Relaxed structures from a DFT study of the Zn vacancy at the perfect basal screw dislocation in ZnO (P63mc)

They can include metastable forms and reference structures, such as a clean host or a free molecule. Learned potentials proposed many of the starting structures, and made any amorphous part.

The defect in the dipole's cell (O288Zn287, net moment 2 μB), relaxed in r2SCAN:
575
Lattice="16.8602 -15.5683 1.6174 16.7856 15.5684 -1.618 0 0 12.941" pbc="T T T"
O 23.558 7.501 -0.726
Zn 10.481 8.082 -0.65
O 12.347 7.467 -0.465
Zn 21.707 8.11 -0.489
O 21.709 10.091 -0.475
Zn 12.345 10.685 -0.48
O 21.714 4.912 -0.378
Zn 12.359 5.492 -0.392
O 17.96 7.489 -0.386
Zn 16.092 8.105 -0.379
O 16.091 10.081 -0.388
Zn 17.961 10.704 -0.384
O 16.107 4.885 -0.295
Zn 17.973 5.515 -0.291
O 17.952 12.68 -0.308
Zn 16.082 13.299 -0.303
O 12.341 2.273 -0.179
O 17.969 2.298 -0.113
Zn 16.103 2.913 -0.115
Zn 21.797 2.95 -0.143
O 16.157 -0.296 0.141
Zn 18.026 0.331 0.149
O 21.853 -0.234 0.246
Zn 12.388 0.311 0.198
O 26.462 2.184 0.164
O 3.927 2.282 0.205
Zn 30.084 2.904 0.169
O 18.015 -2.883 0.318
Zn 16.145 -2.27 0.304
O 12.394 -2.905 0.381
Zn 21.79 -2.206 0.432
O 10.543 -0.309 0.411
Zn 23.717 0.573 0.48
Zn 7.712 2.853 0.459
Zn 26.356 5.455 0.544
O 23.622 -2.895 0.645
Zn 10.533 -2.277 0.577
O 7.713 4.831 0.59
O 10.535 -5.495 0.659
Zn 23.62 -4.865 0.669
O 27.344 -5.509 0.946
Zn 24.511 8.037 0.923
Zn 6.796 -4.876 0.96
O 6.786 -2.889 1.004
Zn 27.336 -2.275 1.047
O 24.533 5.057 0.967
Zn 9.548 5.463 1.009
O 9.544 7.442 0.969
O 20.764 7.493 1.129
O 13.288 10.067 1.136
Zn 20.771 10.698 1.147
O 29.198 -2.911 1.232
Zn 4.925 -2.282 1.218
O 27.335 -0.322 1.222
O 13.302 4.871 1.225
Zn 20.777 5.519 1.243
O 15.156 7.479 1.238
Zn 13.287 8.093 1.153
Zn 18.9 8.109 1.234
O 18.898 10.086 1.233
Zn 15.151 10.701 1.23
Zn 6.78 0.34 1.287
O 9.487 2.237 1.256
O 18.908 4.898 1.329
Zn 15.166 5.504 1.321
O 15.142 12.676 1.312
Zn 18.896 13.297 1.311
O 4.935 -0.304 1.427
Zn 29.161 0.339 1.413
O 20.763 2.308 1.433
Zn 13.29 2.903 1.439
O 32.946 -0.297 1.477
Zn 1.169 0.323 1.486
O 15.156 2.287 1.5
Zn 18.908 2.925 1.503
O 15.174 -13.278 1.732
Zn 18.928 -12.655 1.745
O 13.342 -0.308 1.818
O 18.976 -0.288 1.764
Zn 15.204 0.317 1.754
Zn 20.853 0.354 1.839
O 29.083 2.297 1.763
Zn 4.875 2.908 1.824
Zn 27.123 2.882 1.846
O 18.945 -10.682 1.911
Zn 15.2 -10.064 1.906
O 15.204 -2.896 1.922
Zn 18.963 -2.262 1.933
O 13.338 -10.693 1.989
Zn 20.811 -10.064 2.001
O 15.202 -8.088 1.99
Zn 18.946 -7.466 2.004
O 18.95 -5.491 2.006
Zn 15.204 -4.872 2.001
O 20.819 -2.905 2.015
Zn 13.333 -2.281 1.995
Zn 9.55 0.322 2.018
O 20.812 -8.09 2.107
Zn 13.33 -7.476 2.074
O 13.34 -5.499 2.092
Zn 20.821 -4.877 2.088
O 24.595 -0.286 2.073
O 6.707 2.242 2.051
O 9.6 -8.104 2.234
O 9.574 -2.904 2.196
O 27.301 4.835 2.176
Zn 6.761 5.465 2.212
Zn 24.55 -7.494 2.303
O 24.553 -5.516 2.287
Zn 9.58 -4.888 2.277
Zn 24.558 -2.248 2.255
O 7.732 -5.526 2.571
Zn 26.405 -4.881 2.569
Zn 7.742 -2.263 2.627
O 10.507 4.846 2.627
Zn 23.587 5.416 2.581
O 23.559 7.444 2.55
Zn 10.483 8.076 2.586
O 26.39 -2.909 2.662
O 3.977 -2.891 2.833
Zn 30.133 -2.267 2.847
Zn 26.333 0.353 2.841
Zn 12.361 5.489 2.843
O 12.35 7.464 2.77
Zn 21.718 8.091 2.751
O 16.091 10.081 2.845
O 21.713 10.075 2.761
Zn 12.346 10.691 2.753
O 7.792 -0.288 2.861
Zn 10.485 2.884 2.874
O 16.102 4.884 2.939
O 21.704 4.885 2.864
Zn 17.968 5.515 2.946
O 17.96 7.489 2.85
Zn 16.091 8.105 2.855
Zn 17.961 10.703 2.852
O 17.953 12.679 2.926
Zn 16.084 13.299 2.929
O 30.134 -0.296 3.017
O 2.119 -0.298 3.099
Zn 3.985 0.328 3.052
Zn 31.995 0.326 3.093
O 23.333 2.07 3.076
O 12.342 2.272 3.056
O 17.961 2.294 3.12
Zn 16.095 2.911 3.119
Zn 21.655 2.919 3.092
Zn 16.116 -12.656 3.348
O 17.983 -13.278 3.36
O 16.149 -0.3 3.374
Zn 12.388 0.309 3.431
Zn 18.019 0.325 3.375
O 3.927 2.281 3.439
Zn 30.054 2.909 3.362
O 16.138 -10.685 3.524
Zn 18.004 -10.061 3.528
O 18.015 -2.892 3.548
Zn 16.144 -2.274 3.537
O 21.694 -0.375 3.477
O 21.752 -10.688 3.618
Zn 12.363 -10.091 3.598
O 18.006 -8.087 3.621
Zn 16.137 -7.467 3.608
O 16.145 -5.491 3.62
Zn 18.013 -4.868 3.621
O 12.393 -2.909 3.614
O 10.543 -0.312 3.644
O 26.289 2.253 3.567
O 12.386 -8.109 3.684
Zn 21.756 -7.477 3.723
O 21.754 -5.498 3.718
Zn 12.391 -4.884 3.705
Zn 21.733 -2.326 3.66
Zn 23.55 0.264 3.691
Zn 7.714 2.854 3.695
Zn 10.532 -2.279 3.807
O 7.714 4.832 3.825
Zn 26.351 5.454 3.792
O 23.612 -8.123 3.923
Zn 10.517 -7.49 3.862
O 10.531 -5.507 3.898
Zn 23.62 -4.877 3.904
O 23.609 -2.9 3.879
O 27.348 -5.516 4.182
Zn 6.796 -4.88 4.184
O 6.787 -2.894 4.237
O 24.521 4.83 4.24
Zn 9.549 5.462 4.245
O 9.544 7.442 4.206
Zn 24.508 8.069 4.154
Zn 27.339 -2.263 4.276
Zn 24.5 2.852 4.347
O 27.343 -0.302 4.441
O 20.763 7.487 4.369
Zn 13.287 8.093 4.387
O 13.288 10.068 4.369
Zn 20.773 10.694 4.379
O 29.201 -2.904 4.463
Zn 4.927 -2.282 4.453
Zn 6.781 0.342 4.521
O 9.489 2.237 4.491
O 13.303 4.87 4.461
Zn 20.773 5.513 4.483
O 15.156 7.479 4.473
Zn 18.901 8.107 4.469
O 18.901 10.084 4.468
Zn 15.153 10.698 4.465
O 15.149 12.673 4.546
Zn 18.898 13.295 4.545
Zn 29.186 0.322 4.644
O 18.9 4.897 4.566
Zn 15.166 5.504 4.557
O 4.936 -0.305 4.661
O 32.949 -0.296 4.704
Zn 1.172 0.324 4.719
O 15.157 2.286 4.739
O 20.699 2.279 4.723
Zn 13.289 2.902 4.676
Zn 18.864 2.927 4.756
O 15.152 -13.273 4.955
Zn 18.929 -12.654 4.975
O 18.928 -0.306 5.011
Zn 15.203 0.315 4.99
O 29.149 2.282 5.006
O 18.945 -10.681 5.145
Zn 15.186 -10.066 5.135
O 13.34 -0.309 5.053
Zn 20.795 0.329 5.072
Zn 4.877 2.91 5.057
O 13.324 -10.692 5.217
Zn 20.811 -10.062 5.236
O 15.198 -8.09 5.225
Zn 18.942 -7.469 5.239
O 18.943 -5.494 5.243
Zn 15.201 -4.874 5.235
O 15.204 -2.898 5.156
Zn 13.333 -2.281 5.228
Zn 18.942 -2.275 5.174
Zn 27.287 2.899 5.161
O 20.811 -8.087 5.344
Zn 13.325 -7.479 5.297
O 13.337 -5.501 5.323
Zn 20.814 -4.89 5.342
O 20.801 -2.916 5.294
O 24.604 -0.325 5.311
Zn 9.552 0.321 5.252
O 6.707 2.243 5.285
O 9.575 -2.898 5.43
O 27.319 4.862 5.421
Zn 6.762 5.467 5.447
O 9.579 -8.126 5.477
Zn 24.551 -7.491 5.54
O 24.554 -5.512 5.527
Zn 9.583 -4.878 5.51
Zn 24.563 -2.285 5.5
O 7.733 -5.511 5.806
Zn 26.412 -4.885 5.803
O 23.572 7.447 5.777
Zn 10.483 8.075 5.823
O 26.403 -2.914 5.892
Zn 7.742 -2.261 5.859
O 10.507 4.846 5.864
Zn 23.585 5.46 5.858
O 12.35 7.464 6.005
Zn 21.721 8.093 5.984
O 21.716 10.075 5.995
Zn 12.348 10.685 5.99
O 3.979 -2.895 6.067
Zn 30.139 -2.275 6.083
O 7.793 -0.286 6.095
Zn 26.361 0.34 6.07
O 23.537 2.246 6.122
Zn 10.486 2.884 6.111
O 21.714 4.881 6.094
Zn 12.361 5.489 6.079
O 17.961 7.489 6.087
Zn 16.092 8.104 6.092
O 16.093 10.079 6.081
Zn 17.963 10.701 6.087
O 16.102 4.885 6.176
Zn 17.968 5.516 6.187
O 17.958 12.677 6.161
Zn 16.088 13.294 6.166
O 2.121 -0.299 6.331
O 30.149 -0.305 6.252
Zn 3.987 0.33 6.285
Zn 32.01 0.321 6.328
O 12.343 2.273 6.294
Zn 21.713 2.902 6.295
O 17.948 2.292 6.382
Zn 16.085 2.914 6.364
O 17.983 -13.277 6.589
Zn 16.114 -12.655 6.564
O 16.136 -0.301 6.616
Zn 18.003 0.324 6.628
Zn 30.11 2.916 6.606
O 21.751 -0.305 6.698
Zn 12.39 0.311 6.668
O 3.928 2.282 6.67
O 16.136 -10.683 6.75
Zn 12.385 -10.069 6.835
Zn 18.002 -10.059 6.761
Zn 16.136 -7.465 6.84
O 12.395 -2.907 6.849
O 18.006 -2.892 6.798
Zn 16.136 -2.274 6.775
O 26.324 2.252 6.803
O 21.753 -10.685 6.853
O 12.389 -8.092 6.919
O 18.006 -8.084 6.86
O 16.142 -5.489 6.855
Zn 12.393 -4.883 6.937
Zn 18.01 -4.868 6.861
Zn 21.752 -2.274 6.896
O 10.544 -0.308 6.879
Zn 23.597 0.362 6.865
Zn 7.712 2.855 6.93
Zn 21.757 -7.479 6.963
O 21.757 -5.502 6.962
Zn 10.534 -2.275 7.042
Zn 26.374 5.483 7.042
Zn 10.519 -7.483 7.09
O 10.531 -5.502 7.129
Zn 23.619 -4.873 7.147
O 23.609 -2.898 7.125
O 7.713 4.833 7.061
O 23.614 -8.122 7.16
O 27.349 -5.516 7.421
Zn 6.794 -4.867 7.42
O 9.543 7.444 7.443
Zn 24.516 8.089 7.388
O 6.786 -2.885 7.471
Zn 27.349 -2.27 7.51
O 24.547 4.856 7.487
Zn 9.548 5.464 7.481
O 20.769 7.486 7.6
Zn 13.287 8.091 7.623
O 13.29 10.066 7.606
Zn 20.773 10.696 7.612
O 29.208 -2.91 7.7
Zn 4.924 -2.278 7.687
O 27.362 -0.307 7.668
O 9.487 2.238 7.727
Zn 24.56 2.878 7.663
O 13.303 4.871 7.698
Zn 20.781 5.51 7.711
O 15.156 7.478 7.709
Zn 18.905 8.106 7.705
O 18.902 10.083 7.704
Zn 15.155 10.696 7.701
Zn 6.78 0.343 7.755
O 18.911 4.892 7.799
Zn 15.167 5.503 7.796
O 15.153 12.67 7.783
Zn 18.897 13.295 7.782
O 4.934 -0.302 7.897
O 32.958 -0.301 7.94
Zn 29.204 0.32 7.876
O 20.767 2.293 7.938
Zn 13.29 2.903 7.916
Zn 1.18 0.322 7.954
O 15.157 2.288 7.986
Zn 18.911 2.919 7.984
O 15.19 -13.278 8.191
Zn 18.931 -12.652 8.203
O 18.956 -0.294 8.244
Zn 15.202 0.318 8.236
O 29.184 2.282 8.232
O 13.34 -0.307 8.292
Zn 20.823 0.341 8.314
Zn 4.873 2.909 8.292
O 13.34 -10.685 8.449
O 18.946 -10.679 8.376
Zn 15.204 -10.058 8.37
O 15.204 -2.893 8.398
Zn 18.95 -2.267 8.41
Zn 27.334 2.915 8.391
Zn 20.812 -10.059 8.471
O 15.203 -8.083 8.461
Zn 13.333 -7.466 8.531
Zn 18.947 -7.459 8.474
O 18.952 -5.483 8.48
Zn 15.206 -4.869 8.473
O 20.816 -2.887 8.525
Zn 13.332 -2.279 8.465
O 24.606 -0.275 8.519
Zn 9.552 0.324 8.487
O 6.705 2.244 8.519
O 20.812 -8.085 8.583
O 13.34 -5.491 8.558
Zn 20.822 -4.864 8.577
O 9.586 -8.104 8.713
Zn 9.587 -4.871 8.743
O 9.576 -2.891 8.664
Zn 24.564 -2.243 8.729
O 27.344 4.875 8.656
Zn 6.759 5.468 8.682
Zn 24.55 -7.487 8.779
O 24.554 -5.509 8.766
O 7.734 -5.496 9.038
Zn 26.408 -4.877 9.037
O 23.573 7.469 9.003
O 26.397 -2.904 9.119
Zn 7.743 -2.256 9.094
O 10.506 4.847 9.098
Zn 23.59 5.487 9.096
Zn 10.481 8.083 9.059
O 12.347 7.467 9.241
Zn 21.718 8.101 9.219
O 21.716 10.082 9.23
Zn 12.349 10.685 9.226
O 3.978 -2.893 9.302
Zn 30.143 -2.279 9.32
O 7.793 -0.282 9.33
Zn 26.377 0.353 9.287
O 23.563 2.271 9.322
Zn 10.483 2.885 9.348
O 21.722 4.897 9.33
Zn 12.359 5.492 9.315
O 17.961 7.486 9.319
Zn 16.093 8.104 9.327
O 16.092 10.079 9.318
Zn 17.962 10.703 9.321
O 16.108 4.882 9.411
Zn 17.975 5.512 9.418
O 17.954 12.679 9.398
Zn 16.084 13.296 9.405
O 30.161 -0.309 9.485
Zn 3.984 0.331 9.523
O 12.34 2.274 9.53
Zn 21.734 2.923 9.54
O 2.118 -0.299 9.573
Zn 32.02 0.321 9.562
O 17.982 2.297 9.613
Zn 16.112 2.91 9.598
O 18.002 -13.28 9.823
Zn 16.141 -12.65 9.801
Zn 30.147 2.925 9.83
O 16.158 -0.295 9.852
O 21.776 -0.278 9.939
Zn 12.388 0.312 9.906
Zn 18.028 0.328 9.867
O 3.927 2.282 9.908
O 16.148 -10.679 9.985
Zn 18.014 -10.053 9.996
O 18.018 -2.881 10.036
Zn 16.145 -2.269 10.012
O 26.337 2.269 9.993
O 21.751 -10.688 10.087
Zn 12.409 -10.054 10.07
O 18.012 -8.079 10.095
Zn 16.143 -7.458 10.076
O 16.15 -5.482 10.091
Zn 18.018 -4.858 10.099
O 12.394 -2.902 10.086
Zn 21.764 -2.251 10.134
O 10.543 -0.306 10.116
Zn 23.625 0.379 10.116
O 12.398 -8.081 10.153
Zn 21.757 -7.463 10.198
O 21.762 -5.484 10.197
Zn 12.398 -4.877 10.175
Zn 7.71 2.854 10.164
Zn 10.53 -7.47 10.327
Zn 10.534 -2.272 10.278
O 7.713 4.832 10.294
Zn 26.383 5.495 10.273
O 23.61 -8.121 10.395
O 10.534 -5.491 10.364
Zn 23.624 -4.849 10.381
O 23.622 -2.872 10.357
Zn 24.521 8.107 10.616
O 27.347 -5.508 10.655
Zn 6.793 -4.858 10.655
O 6.785 -2.877 10.705
Zn 27.346 -2.276 10.74
O 24.555 4.871 10.706
Zn 9.547 5.465 10.715
O 9.543 7.444 10.676
O 20.761 7.494 10.831
O 13.289 10.066 10.843
Zn 20.771 10.701 10.847
O 29.208 -2.91 10.936
Zn 4.922 -2.275 10.922
O 27.372 -0.316 10.878
Zn 24.595 2.896 10.912
O 13.304 4.872 10.932
Zn 20.779 5.52 10.944
O 15.156 7.478 10.944
Zn 13.288 8.091 10.859
Zn 18.898 8.11 10.938
O 18.899 10.087 10.938
Zn 15.152 10.699 10.936
Zn 6.78 0.342 10.992
O 9.485 2.237 10.963
O 18.913 4.894 11.035
Zn 15.168 5.503 11.027
O 15.143 12.674 11.02
Zn 18.895 13.297 11.018
O 4.933 -0.3 11.133
Zn 29.211 0.319 11.104
Zn 13.292 2.904 11.147
O 32.948 -0.299 11.187
Zn 1.172 0.323 11.194
O 15.159 2.288 11.21
O 20.803 2.316 11.185
Zn 18.936 2.922 11.224
O 15.218 -13.28 11.422
Zn 18.928 -12.654 11.449
O 29.229 2.28 11.441
O 13.343 -0.306 11.526
O 18.992 -0.279 11.482
Zn 15.205 0.319 11.465
Zn 4.873 2.908 11.529
O 18.945 -10.681 11.615
Zn 15.22 -10.054 11.607
O 15.205 -2.891 11.63
Zn 18.966 -2.254 11.648
Zn 20.866 0.36 11.575
Zn 27.383 2.912 11.576
O 13.356 -10.678 11.683
Zn 20.811 -10.061 11.705
O 15.21 -8.08 11.695
Zn 18.95 -7.453 11.711
O 18.962 -5.476 11.715
Zn 15.209 -4.866 11.708
Zn 13.333 -2.279 11.702
Zn 9.55 0.321 11.724
O 20.811 -8.089 11.811
Zn 13.34 -7.463 11.77
O 13.343 -5.488 11.794
Zn 20.829 -4.844 11.815
O 20.834 -2.865 11.766
O 24.604 -0.252 11.775
O 6.705 2.244 11.756
O 9.588 -8.093 11.943
O 9.576 -2.887 11.9
O 27.355 4.877 11.878
Zn 6.76 5.463 11.916
Zn 24.55 -7.486 12.01
O 24.556 -5.509 11.993
Zn 9.592 -4.866 11.981
Zn 24.554 -2.207 11.98
O 7.737 -5.481 12.271
Zn 26.404 -4.866 12.272
Zn 7.741 -2.261 12.334
O 10.506 4.846 12.332
Zn 23.584 5.506 12.313
O 26.392 -2.892 12.357
O 3.976 -2.889 12.537
Zn 26.398 0.326 12.506
O 23.579 2.296 12.479
Zn 30.132 -2.272 12.56
O 7.791 -0.285 12.568
Zn 10.484 2.885 12.58
O 30.132 -0.302 12.739
O 2.117 -0.298 12.808
Zn 3.984 0.329 12.76
Zn 31.995 0.321 12.805
O 17.991 -13.279 13.067
Zn 16.124 -12.656 13.058
O 16.143 -10.683 13.23
Zn 18.009 -10.057 13.233
O 21.751 -10.688 13.323
Zn 12.419 -10.057 13.305
O 18.01 -8.083 13.326
Zn 16.141 -7.461 13.317
O 16.149 -5.485 13.326
Zn 18.016 -4.858 13.33
O 12.402 -8.083 13.386
Zn 21.758 -7.479 13.427
O 21.764 -5.505 13.42
Zn 12.398 -4.881 13.413
O 23.613 -8.126 13.627
Zn 10.531 -7.476 13.565
